Simulation summary

A surface Si atom (bonded to 3 Co and 3 Si, and to O of the adsorbate; 0.1 Å below the adsorbate-free surface's top heavy atom) beside intact adsorbed Mo(CO)6 on pristine CoSi₂(111) terminated by a complete Si–Co–Si triple layer (adsorbed at an areal density of 0.91/nm²) was studied in r2SCAN on r2SCAN+rVV10 geometries (remark: at best metastable, as a reacted form is lower), where its ground-state Bader charge of Si equals 1.13 e and its Bader charge of Si with the core hole (hole charge included) equals 0.24 e.

Within scalar-relativistic Hartree-Fock, an isolated pair of neutral V and Cr atoms (lowest electronic state found, relative to the separate atoms) (remark: not checked against measurements) is found to have a two-body interaction energy at 0.2 Å separation of 10337.0 eV, a two-body interaction energy at 0.25 Å separation of 6385.1 eV, a two-body interaction energy at 0.3 Å separation of 4090.6 eV, a two-body interaction energy at 0.35 Å separation of 2736.7 eV, a two-body interaction energy at 0.4 Å separation of 1913.6 eV and a two-body interaction energy at 0.45 Å separation of 1392.8 eV.

gaseous TeHEt⁺ (doublet, cation of: ethylhydridotellurium) was studied in ωB97X-D3(BJ), where its ZPE equals 1.969 eV.

Within rev-vdW-DF2, CHCCHCHCO adsorbed on Mo(110) (remark: this method missed its lab check) is found to have a ΔEf (vs. CH₄(g), H₂O(g), H₂(g)) of 2.97 eV.

Within r2SCAN+rVV10, antipolar orthorhombic HfO₂ (space group Pbca) with substitutional vanadium at 12.5% of cation sites and charge-compensating vacancies at 3.12% of cation sites (no applied stress, one SQS realization with cell contents Hf₂₇V₄O₆₄) is found to have a unit-cell volume per cation site of 32.30 Å³.

An O atom (bonded to 1 In, 1 Ga and 2 Zn at 1.82 to 2.17 Å) in amorphous multicomponent oxide with In, Ga and Zn cations in a mole ratio of 2:1:2 (pristine, quenched model 1) was studied in HSE06 on r2SCAN geometries (remark: such values missed their lab check; a learned potential made the glass), where its ¹⁷O quadrupole coupling constant (C_Q) equals -1.91 MHz.

Within scalar-relativistic r2SCAN, the Co–Sn pair (neutral atoms, isolated) (best candidate found for the electronic ground state) is found to have a splitting between the two lowest-energy electron configurations found (R = 0.45 Å) of 0.74 eV, a splitting between the two lowest-energy electron configurations found (R = 0.5 Å) of 0.20 eV, a splitting between the two lowest-energy electron configurations found (R = 0.6 Å) of 0.44 eV, a splitting between the two lowest-energy electron configurations found (R = 0.7 Å) of 0.26 eV, a splitting between the two lowest-energy electron configurations found (R = 0.9 Å) of 0.25 eV and a splitting between the two lowest-energy electron configurations found (R = 1 Å) of 0.67 eV.

Within HSE06 ΔSCF on r2SCAN geometries, a sulfur-for-oxygen substitution neighboring a silicon vacancy in quartz (SiO₂) (P3₂21) (charge -2, atom: O with 1 Si at 1.62 Å and 1 S at 1.71 Å, 1.4 Å from the defect) (remark: such values missed their lab check) is found to have a ΔEB(O 1s) relative to the perfect crystal of -2.23 eV.

An O atom (neighbours Ga at 1.84 Å (which has 4 O), Ga at 1.86 Å (4 O), In at 2.18 Å (5 O)) in amorphous InGaZnO4 (cooled at 3 K/ps) (defect-free, quenched sample 3, 1 eV broadening, energy scale calibrated to ZnO's measured peak) was studied in r2SCAN with half a core hole (remark: not checked against measurements; a learned potential made the glass), where its height of the only peak in the O K-edge absorption cross-section equals 1.20 Mb.

the intermediate in the aqueous oxidation of the Si-Ge bond of Si(SiH3)2(OH)-GeH3 (a cluster model of SiGe) by HO2⁻ (3 further explicit waters, etchant at 1 mol/L, multistep oxidation; at this point: adduct) was studied in ωB97M-V/SMD//B3LYP-D4, where its Si-Ge WBO (bond to leaving group) equals 0.62, its IAO atomic charge at the Si centre equals 0.84 e and its q_IAO(leaving Ge) equals -0.07 e.

Within GGA-PBEsol, a single Ru adatom on one layer of pseudomorphic Co on Cu(111) (remark: the same calculation in r2SCAN+rVV10 missed its lab check on metal adatoms; the added element's arrangement is assumed) is found to have an energy change on adsorbing an isolated atom on the surface (negative if bound) of -6.001 eV.

the dissociation of adsorbed CH₂NH into adsorbed CH₂N and adsorbed H on the Si-terminated (021) surface of C49-TiSi₂ (indexed with a < c < b) was studied in optB88-vdW//rev-vdW-DF2 (remark: the same calculation in rev-vdW-DF2 missed its lab check; the surface itself rearranges), where its barrier height from the adsorbed reactant to the transition state equals 0.95 eV.

an extra Ir atom in amorphous Zr41Si11N48 (relaxed from the largest voids, mean over sites) was studied in PBEsol on r2SCAN geometries (remark: the same calculation in r2SCAN missed its lab check; a learned potential made the glass; single hops understate the barrier to diffusion), where its lowest hopping barrier (single jump) equals 1.26 eV and its E_sol(TS) of the lowest-barrier hop, ref. bulk Ir equals 1.13 eV.

Ge on Si's site next to a vacancy of Si in β-Si3N4 (P63/m) (charge -1, spin 1/2, about C1 symmetry, nucleus: Si with 4 N at 1.69 to 1.74 Å, 1.69 Å from the atom with the most spin) was studied in r2SCAN on HSE06 geometries (remark: the isotropic part lacks core polarization), where its isotropic ²⁹Si hyperfine parameter A_iso equals 25.2 MHz and its axial component b of the ²⁹Si hyperfine tensor (A∥ = a + 2b) equals -2.38 MHz.

Within r²SCAN, Hf-substituted In₂O₃ (Ia-3, 3.12% of In atoms replaced, dopant density 9.5×10²⁰ cm⁻³) (neutral dopant in a periodic supercell, site coordinated by 6 O, undoped r2SCAN lattice parameters, site symmetry 2, without SOC) (remark: not checked against measurements; another form is close in energy, and other methods may prefer it) is found to have a ΔE_VBM (doped minus undoped, host cores aligned) of -0.043 eV, a spectral weight retained by the valence band edge of 93 %, a hafnium character of the valence band edge of 0.1 %, a change in CBM energy due to doping, with the host atom cores as reference of 0.030 eV, a conduction-band-edge spectral weight after doping of 99 % and a Hf character of the CBM of 0.8 %.

Within r2SCAN+rVV10, a wurtzite-phase AlN(0001) layer between two aluminum (111) contacts held at the same potential (8 cation planes thick, fcc Al strained to fit the film, abrupt single-domain model, polarized from bottom to top, with one N moved from the film's outermost layer into the electrode at the top interface, one per 58 Å², neutral cell, planes counted from the interface that the polarization points away from) (remark: not checked against measurements; an electrode reconstructed) is found to have a DOS(EF) of cation plane 7 of 0.0068 per eV per cation and a DOS(EF) of cation plane 8 of 0.043 per eV per cation.

Within ωB97M(2)//PBE0-D3(BJ), the gas-phase reaction SiMe3(NC4H8) + HF → SiMe3F + pyrrolidine (NC4H8: pyrrolidino) (remark: not checked against measurements; the barrier from the reactants' complex may be much higher) is found to have a ΔH‡ (298 K), one step, relative to separated reactants of 9.5 kJ mol⁻¹.

an intermediate of the gas-phase ligand exchange HfCl4 + SiH2Cl2 → HfHCl3 + SiHCl3 (singlet, with both the old and the new bonds) was studied in ωB97M-V//ωB97X-D3(BJ) (remark: not checked against measurements), where its ΔH_298 with respect to the isolated reactants equals 88.8 kJ mol⁻¹.

Within transition-state theory on HSE06-D3(BJ)//r2SCAN+rVV10, the reaction O-H* + MoCl5 → O-MoCl4* + HCl on OH-terminated amorphous Ta₂O₅ (4.7 OH nm⁻²) (surface cell area 1.27 nm², p = 10 Pa) (remark: r2SCAN+rVV10 missed its lab check on sticking probabilities; a higher saddle may lie on the way; one patch of a glass that a learned potential made; other bonds change too; the slab has a lower form; with estimated vibrations) is found to have a log10 of the reverse rate constant in s⁻¹ at 250 °C of 12.0 and a log10 of the probability of reaction per gas-surface collision at 250 °C of 0.0.

Within B3LYP-D4/C-PCM with no outer waters, [MoO₂(H₂O)₄]²⁺ in aqueous solution (geometry: distorted octahedral, multiplicity: 1) is found to have a Mo–oxo bond length of 1.677 Å, a d_min(Mo–OH2) of 2.088 Å and a d_max(Mo–OH2) of 2.230 Å.

Within r2SCAN (VASP), arsenic on a phosphorus site at a coherent twin boundary (CTB) on (111) in InP (indium phosphide) (F4̄3m) (ortho-twin, in the 0 charge state) is found to have a relaxation volume far from the fault of 4.7 Å³.

The reaction B-O + NH3 → B-NH2 + H-O of one molecule with one B-O bond in borosilicate glass with four B to 15 Si (modelled as Si30B8O72) (at one 1.36 Å bond picked for a low transition state, with the attacked B bonded to 3 O, and the leaving O to 1 B and 1 Si at an angle of 141° to the bond, with the molecule beside it, before it reacts) was studied in r2SCAN+rVV10 (remark: the glass is a bond-switching model), where its B···O separation of the attacked centre and the leaving atom equals 1.43 Å, its distance between the attacked B and the N of the molecule equals 1.64 Å, its interatomic distance between the reacting molecule's N and the migrating H equals 1.02 Å and its distance d(O–H) between the leaving and transferred atoms equals 2.63 Å.

the gas-phase abstraction Ru(EtCp)(dmpd) + CH3 → Ru(cyclo[C(CHCH3)CHCHCHCH])(dmpd) + CH4 (dmpd: 2,4-dimethylpentadienyl) was studied in transition-state theory with Eckart tunneling on ωB97M-V//ωB97X-D3(BJ) (remark: not checked against measurements), where its log10 of the per-collision reaction probability at 100 °C in the high-pressure limit equals -9.1, its log10 of the per-collision reaction probability at 200 °C in the high-pressure limit equals -8.2, its log10 of the per-collision reaction probability at 300 °C in the high-pressure limit equals -7.6 and its log10 of the per-collision reaction probability at 400 °C in the high-pressure limit equals -7.1.

sulfur adatom on a single layer of GaS in vacuum, with no substrate was studied in dielectric-dependent range-separated hybrid r2SCAN (remark: the defect holds the carrier little better than the perfect sheet does; such values missed their lab check), where its charge-state transition level (2+/1+) referenced to the VBM equals 0.12 eV, its charge-state transition level (2+/1+) under the CBM equals 4.17 eV and its ε(+2/+1) vs. vacuum equals -7.21 eV.